1. OH-covered monoclinic HfO₂(1̄11) (2.3 terminal OH nm⁻², 2.3 bridging OH nm⁻²), band of the torsion of OH bonded to Hf (mixed with the motion of the slab's own bonds; one mode per cell) at the reacting site before the step O-H* + Si(nPr)Cl3 → O-Si(nPr)Cl2* + HCl, cell area 1.3 nm²: PBEsol (remark: not checked against measurements; less sure, as it couples to atoms that were held; rough, from few k-points) integrated IR absorption intensity per cell, summed over both in-plane polarisations 200 km/mol
2. V_Ga near the interface of Si₃N₄ on polar Al₀.₂₅Ga₀.₇₅N surfaces, interface 1 (Si₃N₄ against metal-polar (0001) Al₀.₂₅Ga₀.₇₅N), 3.2 Å into Al₀.₂₅Ga₀.₇₅N, bonded to 4 N: HSE06 (remark: one site in one model; a metastable level; a broken-symmetry spin state; this method missed its lab check) thermodynamic charge transition level ε(+1/0) referenced to the Al₀.₂₅Ga₀.₇₅N valence band maximum 0.92 eV, depth of the (+1/0) level below the Al₀.₂₅Ga₀.₇₅N conduction band minimum 2.80 eV, (+1/0) charge transition level above the VBM of amorphous Si₃N₄ 0.14 eV, E_C − E_t (+1/0, a-Si₃N₄) 4.30 eV
3. the aqueous cleavage of the Si-O bond of Si(C(CH3)3)(CH3)2-OSiH3 (a cluster model of a silylated oxide or low-k film) by OH⁻, 3 further explicit waters, etchant at 1 mol/L, associative path: LC-ωPBE-D3(BJ)/SMD//B3LYP-D4 (remark: this method missed its lab check; the change with temperature is unreliable) decadic logarithm of the Eyring–Polanyi rate per bond in s⁻¹ at 80 °C with etchant at 1 mol dm⁻³ -3.7
4. antipolar orthorhombic (Pbca) ZrO2 with Se on 6.25% of the anion sites, no applied stress or strain, modeled with a Zr₃₂O₆₀Se₄ cell: r²SCAN+rVV10 average Bader charge of Zr 2.64 e, average Bader charge of O -1.34 e, average Bader charge of Se -1.02 e
5. amorphous phase of In-Ga-Zn-O with 2:1:3 cation stoichiometry, O atom (neighbours Ga at 1.84 Å (which has 4 O), Zn at 2.01 Å (3 O), Zn at 2.07 Å (4 O), In at 2.23 Å (6 O); 2.29 Å from the defect) at an O vacancy (charge +2; the missing O was bonded to 1 Ga and 2 Zn; nearest metals Zn at 2.0 Å, Ga at 2.4 Å, Zn at 2.7 Å, Zn at 2.8 Å and Ga at 3.3 Å): HSE06 ΔSCF on r²SCAN geometries (remark: not checked against measurements; a learned potential made the glass; includes a lasting rearrangement of the glass; without the cell's charged background, about 0.2 eV higher per unit of positive charge) O 1s chemical shift in binding energy, referenced to the average of all O sites in the defect-free film 0.49 eV
6. Rh(111) (clean), band of the antisymmetric deformation of CH3 bonded to C (mixed with the umbrella of CH3 bonded to C; the lower in wavenumber of 2 such; one mode per cell) at the reacting site before the step Et* + H* → C2H6 (earlier: C2H6 dissociates at a bond to H), cell area 1.0 nm²: rev-vdW-DF2 (remark: not checked against measurements) infrared intensity per cell for polarization perpendicular to the surface 0.5 km/mol
7. CH₃CH(CH₃)OH adsorbed on the (0001) surface of ruthenium precovered with 1.3 dmbd per nm², 1.59 nm² cell, dmbd: 2,3-dimethylbutadiene: rev-vdW-DF2 (remark: this method missed its lab check on clean surfaces) adsorption energy E_ads (negative = bound) -0.81 eV
8. Ga-site-doped GaAs (F-43m) with 3.4×10²⁰ Tl atoms per cm³ (1.56% of that sublattice), periodic dopants in charge state q = 0, undoped lattice parameters from r2SCAN, w/o SOC: r2SCAN (remark: the same calculation in HSE06 missed its lab check) calculated doping-induced band gap change between the host-like band edges -0.021 eV
9. cubic TaC (space group Fm3̄m), vacancy-mediated Bi diffusion, Ta-substitutional, in a pair with V_Ta, rich limits at Δμ_i = 0 or zero vacancy formation energy, whichever is reached first, without other compounds: optB86b-vdW on r²SCAN geometries (remark: the same calculation in r2SCAN missed its lab check; a saddle isn't fully relaxed; diffusion in real samples may be far faster) E_a for diffusion, equilibrium c_v, Ta-rich 7.96 eV, E_a for diffusion, equilibrium c_v, C-rich 7.36 eV
10. gas-phase reaction HfCl₂I₂ + HI → HfClI₃ + HCl: PBE0-D3(BJ)//ωB97X-D3(BJ) (remark: the same calculation in ωB97M-V missed its lab check on transition metals' reaction enthalpies) ΔH_rxn at 298 K 12.7 kJ/mol
11. NH2 adsorbed on hydroxylated α-Al2O3(1-102), with 4.1 terminal OH and 4.1 bridging OH per nm², coverage 0.82 per nm², intact: rev-vdW-DF2//r²SCAN+rVV10 (remark: not checked against measurements) adsorption energy (negative if bound) -1.69 eV
12. bare Ta(110), ordered monolayer of the amine C4H11N (R-NH2 → RNH2*, R = butyl), 5.21 molecules per nm², 2 per cell: rev-vdW-DF2 (remark: not checked against measurements) reaction energy per molecule relative to the uncoated surface and gas-phase molecules (negative = favorable) -1.17 eV, monolayer formation energy per unit area from the uncoated surface and the gas (negative if favourable) -6.1 eV/nm², work function Φ of the uncoated substrate 5.00 eV
13. gaseous Y(NCO)3, name: tris(isocyanato)yttrium: binary-encounter-Bethe (BEB) theory on G0W0 levels//ωB97X-D3(BJ) (remark: not checked against measurements) total electron impact ionisation cross-section at 12 eV 0.380 Å², total electron impact ionisation cross-section at 15 eV 1.78 Å², total electron impact ionisation cross-section at 20 eV 5.23 Å², total electron impact ionisation cross-section at 30 eV 10.6 Å², total electron impact ionisation cross-section at 50 eV 15.9 Å², total electron impact ionisation cross-section at 70 eV 17.6 Å²
14. α-quartz SiO2(0001) with 9.7 F per nm², etch step (*O)2SiF2 + Cl2(g) → (*O)SiClF2 + *OCl (Cl2 breaking the Si-O back bond), 1.44 nm² cell: r²SCAN+rVV10 (remark: not checked against measurements) energy of adsorption before the reaction step (negative if bound) -0.22 eV, ΔE from the separated reactants to the product 1.80 eV, product energy relative to the isolated reactants, at the most favourable site found 1.72 eV
15. fluorinated anatase TiO₂(001) with 4.7 terminal F per nm², after adsorption of 6.2 HF per nm², removal of one surface atom as H2O(g), 1.28 nm² surface cell: HSE06//r²SCAN+rVV10 (remark: not checked against measurements; a rebuilt layer, which a real surface needn't reach; an upper bound) E_removal (easiest site found, any ligands from the surface) 0.79 eV
16. Co(Me-amd)2 adsorbed on Si-terminated CoSi2(111) precovered with 8.1 Cl per nm², 1.49 nm² cell, Me-amd: N,N'-dimethylacetamidinate: r²SCAN+rVV10//rev-vdW-DF2 (remark: the same calculation in rev-vdW-DF2 missed its lab check on clean surfaces; the surface itself rearranges; includes a transfer of charge that depends on the cell, and is probably overstated; may be bound too weakly, as this method favours another spin; it binds differently on the clean surface) E_ads − E_ads(clean surface), positive if weaker 2.14 eV
17. single Co adatom at a close-packed step of Pd(100): transition-state theory on r²SCAN+rVV10 with PBEsol's prefactor (remark: this method missed its lab check on barriers; the slab's magnetism may be an artefact; the prefactor is assumed, and may be tenfold off) per-path rate constant for interlayer exchange down the step at 25 °C 6300 s⁻¹, per-path rate constant for interlayer exchange down the step at 100 °C 370000 s⁻¹, per-path rate constant for interlayer exchange down the step at 250 °C 3.9e+07 s⁻¹, per-path rate constant for interlayer exchange down the step at 400 °C 5.1e+08 s⁻¹
18. gaseous LaH2(NH2), name: amidodihydridolanthanum: binary-encounter-Bethe (BEB) theory on G0W0 levels//ωB97X-D3(BJ) (remark: not checked against measurements) total electron impact ionisation cross-section at 70 eV 10.7 Å², total electron impact ionisation cross-section at 100 eV 10.0 Å², total electron impact ionisation cross-section at 200 eV 7.57 Å², total electron impact ionisation cross-section at 500 eV 4.28 Å², total electron impact ionisation cross-section at 1000 eV 2.56 Å²
19. zinc-blende InP (space group F4̄3m), interstitial H adjacent to the P vacancy, q = +2, C3v: PBEsol at r²SCAN's lattice defect bond length d_H-In from a single-k-point calculation in the 64-site supercell 1.824 Å
20. the reaction Pt(acac)2(g) + 2 AlH3(N(CH3)3)(g) → Pt(s) + 2 AlH2(acac)(g) + 2 N(CH3)3(g) + H2(g), acac: acetylacetonate: CCSD(T) with measured sublimation enthalpies ΔH_298K for the reaction -4.00 eV
21. gas-phase protolysis Pt(MeCp)(CH3)2(NH2) + NH3 → Pt(MeCp)(CH3)(NH2)2 + CH4: PBE0-D3(BJ)//ωB97X-D3(BJ) (remark: the same calculation in ωB97M-V missed its lab check on activation energies) ΔH‡(298 K) relative to separated reactants on the singlet surface 163.4 kJ/mol
22. interstitial O near the interface of amorphous HfO2 on amorphous InGaZnO4, 1.1 Å into the amorphous InGaZnO4 from interface 1, bonded to 1 Hf + 1 O + 1 Zn at charge +2, bonded to 2 In + 1 Zn at charge -2: HISS (remark: one site in one model; shallow levels aren't counted; includes a wider rearrangement of the stack; the defect moves or rebonds away from this site) stable charge state at the VBM of amorphous InGaZnO₄ 2 e, stable charge state at the CBM of amorphous InGaZnO₄ -2 e
23. short-circuited IrO₂(100)/Hf₀.₅Zr₀.₅O₂(001)/IrO₂(100) capacitor with a polar Pca2_1 film and O-terminated electrodes, 8 cation planes thick, ordered alloy, rutile IrO2 strained to fit the film, abrupt single-domain model, polarization counted from cubic fluorite, with 1/2 O removed and 1/2 F added for each outermost cation at its top interface, polarized away from the top interface: RPBE on r²SCAN+rVV10 geometries (remark: the same calculation in HSE06 missed its lab check) n-type SBH (polarization away from the interface) 2.46 eV, n-type Schottky barrier with polarisation pointing towards the interface 1.34 eV, depth of the valence-band maximum below the electrode Fermi level (P away from the interface) 1.67 eV, hole barrier height for polarization directed toward the interface 2.79 eV
24. a 4-atom In cluster on Mo(110), with half a layer of O in threefold hollows (2×1), lowest form found, unreacted with the surface: PBEsol (remark: the same calculation in r2SCAN+rVV10 missed its lab check) energy gain per atom on clustering of isolated adatoms (positive if clustering is favorable) 0.06 eV, energy required to detach a single atom from the cluster onto the bare surface as an isolated adatom -0.09 eV, E_b/n relative to isolated gas-phase atoms (positive = bound) 2.78 eV, reaction energy for dissociation into adsorbed fragments of 2 and 2 atoms -0.12 eV
25. w-AlN, N vacancy adjacent to a Zn-on-Al substitution, charge state -1, total spin 1/2, point group approx. Cs: PBEsol on HSE06 geometries total net spin on aluminum atoms 0.62 electrons, total net spin on nitrogen atoms 0.30 electrons, total net spin on zinc atoms 0.08 electrons
26. anion-site P-doped (4.17%) layered hexagonal Al₀.₇₅Sc₀.₂₅N, constrained flat, zero external stress, random alloy modelled by one Al₃₆Sc₁₂P₂N₄₆ SQS: r2SCAN (remark: not checked against measurements) energy referenced to the wurtzite polymorph 196.9 meV per formula unit
27. CH₄ on OH/H-terminated GaN(101̄0), one OH per top Ga and one H per top N, molecular adsorbate, areal density 1.01 nm⁻²: r²SCAN+rVV10 energy cost of deforming the surface to its adsorbed geometry 0.01 eV, E_def(adsorbate) 0.00 eV, interaction energy of the deformed adsorbate and surface -0.21 eV, nonlocal dispersion contribution to the adsorption energy -0.12 eV, ZPE change on adsorption 0.04 eV, highest-frequency harmonic mode of the adsorbate 3137 cm^-1
28. shorted capacitor of tetragonal (P4mm) BaTiO₃ (001) on SrO-ended SrRuO₃(001) and under SrO-ended SrMoO₃(001), 17 cation planes thick, ending in TiO2, cubic perovskite SrRuO3 and cubic perovskite SrMoO3 strained to fit the film, abrupt single-domain model, polarized away from the top interface, planes counted from the interface that the polarization points away from: r²SCAN+rVV10 (remark: not checked against measurements) out-of-plane polar cation–anion displacement in cation layer 1 0.14 Å, out-of-plane polar cation–anion displacement in cation layer 2 0.13 Å, out-of-plane polar cation–anion displacement in cation layer 3 0.13 Å, out-of-plane polar cation–anion displacement in cation layer 4 0.12 Å, out-of-plane polar cation–anion displacement in cation layer 5 0.13 Å, out-of-plane polar cation–anion displacement in cation layer 6 0.11 Å
29. structurally distorted (100)-oriented cubic TaN with a bare surface, surface N atom (bonded to 4 Ta, and to Zn of the adsorbate; 0.2 Å above the adsorbate-free surface's top heavy atom) beside intact adsorbed ZnEt2, at a coverage of 0.65/nm²: r²SCAN ΔSCF on r²SCAN+rVV10 geometries (remark: its lab check passed, but had no case like this; the thin slab distorts; the surface is metastable, as it has a lower form; the slab is probably too thin, so it may be 0.4 eV off) N 1s core-level binding energy (CLBE, Fermi-level reference, aligned to one measured peak) 397.72 eV, N 1s binding energy shift relative to the substrate peak -0.70 eV, initial-state N 1s chemical shift referenced to the substrate signal -0.63 eV, final-state relaxation term in BE(N 1s) − BE(substrate N 1s) -0.07 eV
30. formation of Al(CH₃CH(CH₂)CH₃)2* and Me-amd* from Al(CH₃CH(CH₂)CH₃)2(Me-amd)* on a RuAl(110) slab terminated by aluminum and ruthenium, Me-amd: N,N'-dimethylacetamidinate: RPBE//rev-vdW-DF2 (remark: this method puts whole depositions too far uphill) surface reaction energy ΔE, each adsorbate in its own cell -0.63 eV
31. Zn-site-doped ZnTe (F-43m) with 5.6×10²⁰ Na atoms per cm³ (3.12% of that sublattice), ordered neutral dopants, r2SCAN+rVV10 lattice parameters of the pristine host, spin-orbit coupling neglected: r2SCAN (remark: not checked against measurements) calculated forbidden energy gap of the dopant-free host 1.862 eV
32. a-Ga-Zn-O (cation ratio Ga:Zn = 1:5), O atom (bonded to 2 Ga and 2 Zn; 2.67 Å from the defect) at an O vacancy holding one H (charge -1; as H on metal; the missing O was bonded to 1 Ga and 3 Zn; nearest metals Ga at 1.6 Å, Zn at 1.7 Å, Zn at 2.1 Å, Zn at 2.2 Å and Zn at 3.0 Å): r2SCAN (remark: such values missed their lab check; a learned potential made the glass; it may ionize in a larger cell; metals trap two of the electrons, and in HSE06 such forms are almost never as stable as charge +1) ¹⁷O NMR quadrupolar coupling parameter C_Q 3.59 MHz, asymmetry parameter of the nuclear quadrupole interaction 0.79